formation of Pt(SiH3)2(CH3)2(CO)2 from Pt(CH3)2(CO)2 and Si2H6 by gas-phase oxidative addition / ωB97M-V//ωB97X-D3(BJ) (remark: this method missed its lab check on transition metals' reaction enthalpies) / enthalpy of reaction at 298 K: -29.7 kJ mol⁻¹ / reaction free energy ΔG at 100 °C and 1 bar: 36.0 kJ mol⁻¹ / reaction free energy ΔG at 200 °C and 1 bar: 54.2 kJ mol⁻¹ / reaction free energy ΔG at 300 °C and 1 bar: 72.2 kJ mol⁻¹ / reaction free energy ΔG at 400 °C and 1 bar: 90.2 kJ mol⁻¹
homogeneous gas reaction in which Al(CH3)2Cl and SiCl(CH3)3 swap ligands to yield Al(CH3)Cl2 and Si(CH3)4 / ωB97M-V//ωB97X-D3(BJ) (remark: not checked against measurements) / enthalpy of reaction at 298 K: -41.8 kJ mol⁻¹ / reaction free energy ΔG at 100 °C and 1 bar: -34.5 kJ mol⁻¹ / reaction free energy ΔG at 200 °C and 1 bar: -32.9 kJ mol⁻¹ / reaction free energy ΔG at 300 °C and 1 bar: -31.3 kJ mol⁻¹ / reaction free energy ΔG at 400 °C and 1 bar: -29.7 kJ mol⁻¹
Ta(CH3O)2Cl3 + CH3OH → Ta(CH3O)3Cl2 + HCl (gas-phase protonolysis) / PBE0-D3(BJ)//ωB97X-D3(BJ) (remark: the same calculation in ωB97M-V missed its lab check on transition metals' reaction enthalpies) / enthalpy of reaction at 298 K: -1.3 kJ mol⁻¹
homogeneous gas reaction in which TaH2(CH3O)3 and AlH3 swap ligands to yield TaH3(CH3O)2 and AlH2(CH3O) / PBE0-D3(BJ)//ωB97X-D3(BJ) (remark: not checked against measurements) / enthalpy of reaction at 298 K: 7.9 kJ mol⁻¹
the gas-phase protolysis Ta(OH)3Br2 + H2O → Ta(OH)4Br + HBr / PW6B95-D3(BJ)//ωB97X-D3(BJ) (remark: the same calculation in ωB97M-V missed its lab check on transition metals' reaction enthalpies) / enthalpy of reaction at 298 K: 10.0 kJ mol⁻¹
homogeneous gas reaction in which GaH(CH3)2 and AlH3 swap ligands to yield GaH2(CH3) and AlH2(CH3) / r2SCAN-D4//ωB97X-D3(BJ) (remark: not checked against measurements) / enthalpy of reaction at 298 K: -13.8 kJ mol⁻¹
homogeneous gas-phase step Rh(Me-amd)(CO)2 + F ⟶ Rh(CH3NC(CH2)NCH3)(CO)2 + HF, with Me-amd = N,N'-dimethylacetamidinate, Me-amd: N,N'-dimethylacetamidinate / PBE0-D3(BJ)//ωB97X-D3(BJ) (remark: the same calculation in ωB97M-V missed its lab check on transition metals' reaction enthalpies) / enthalpy of reaction at 298 K: -161.3 kJ mol⁻¹
gas-phase abstraction Pt(CH3)2(cod) + Br → Pt(cyclo[CH2CH2CHCHCH2CHCHCH])(CH3)2 + HBr, cod: 1,5-cyclooctadiene / ωB97M-V//ωB97X-D3(BJ) (remark: this method missed its lab check on transition metals' reaction enthalpies) / enthalpy of reaction at 298 K: 15.6 kJ mol⁻¹ / reaction free energy ΔG at 100 °C and 1 bar: 0.9 kJ mol⁻¹ / reaction free energy ΔG at 200 °C and 1 bar: -3.3 kJ mol⁻¹ / reaction free energy ΔG at 300 °C and 1 bar: -7.5 kJ mol⁻¹ / reaction free energy ΔG at 400 °C and 1 bar: -11.8 kJ mol⁻¹
gas-phase reaction Mo(MeCp)(CO)(NO) + Si(OH)(OSiH3)3 → MoH(OSi(OSiH3)3)(MeCp)(CO)(NO), second reactant: a molecular model of a lone silanol; surface modeled: silica / PBE0-D3(BJ)//ωB97X-D3(BJ) (remark: not checked against measurements; the path may end in a higher isomer of the product) / enthalpy of reaction at 298 K: -117.9 kJ mol⁻¹
SnCl4 + CH3SH → Sn(CH3S)Cl3 + HCl (gas-phase protonolysis) / PBE0-D3(BJ)//ωB97X-D3(BJ) / enthalpy of reaction at 298 K: 7.6 kJ mol⁻¹
the gas-phase ligand exchange Ti(CH3)2F2 + Al(CH3)3 → Ti(CH3)3F + Al(CH3)2F / PBE0-D3(BJ)//ωB97X-D3(BJ) (remark: not checked against measurements) / enthalpy of reaction at 298 K: 23.9 kJ mol⁻¹
the gas-phase abstraction Ta(CH3)3Cl2 + GeH3 → Ta(CH3)3Cl + GeH3Cl / PW6B95-D3(BJ)//ωB97X-D3(BJ) (remark: the same calculation in ωB97M-V missed its lab check on transition metals' reaction enthalpies; strong spin-orbit coupling is left out) / enthalpy of reaction at 298 K: 15.9 kJ mol⁻¹
gas-phase ligand exchange CrO2Cl2 + (CH3)2NNH2 → CrO2(CH3N(CH3)NH)Cl + HCl / ωB97M-V//ωB97X-D3(BJ) (remark: this method missed its lab check on transition metals' reaction enthalpies) / enthalpy of reaction at 298 K: -45.5 kJ mol⁻¹ / reaction free energy ΔG at 100 °C and 1 bar: -32.0 kJ mol⁻¹ / reaction free energy ΔG at 200 °C and 1 bar: -28.4 kJ mol⁻¹ / reaction free energy ΔG at 300 °C and 1 bar: -24.9 kJ mol⁻¹ / reaction free energy ΔG at 400 °C and 1 bar: -21.6 kJ mol⁻¹
HfCl4 + PH3 → Hf(PH2)Cl3 + HCl (gas-phase protonolysis) / r2SCAN-D4//ωB97X-D3(BJ) (remark: the same calculation in ωB97M-V missed its lab check on transition metals' reaction enthalpies) / enthalpy of reaction at 298 K: 143.8 kJ mol⁻¹
insertion reaction AlH(CH3)2 + SiHCl → AlH(SiHClCH3)(CH3) in the gas phase / ωB97M-V//ωB97X-D3(BJ) (remark: an atom bridges the metal and another atom in the product) / enthalpy of reaction at 298 K: -179.8 kJ mol⁻¹ / reaction free energy ΔG at 100 °C and 1 bar: -116.0 kJ mol⁻¹ / reaction free energy ΔG at 200 °C and 1 bar: -99.1 kJ mol⁻¹ / reaction free energy ΔG at 300 °C and 1 bar: -82.4 kJ mol⁻¹ / reaction free energy ΔG at 400 °C and 1 bar: -65.9 kJ mol⁻¹
gas-phase reaction Hf(CH3O)(MeCp)2(CH3) + Si(O)(OSiH3)2 → Hf(OSi(CH3)(OSiH3)2)(CH3O)(MeCp)2, second reactant: a molecular model of a silanone, which is an Si=O; surface modeled: silica / r2SCAN-D4//ωB97X-D3(BJ) (remark: not checked against measurements) / enthalpy of reaction at 298 K: -388.1 kJ mol⁻¹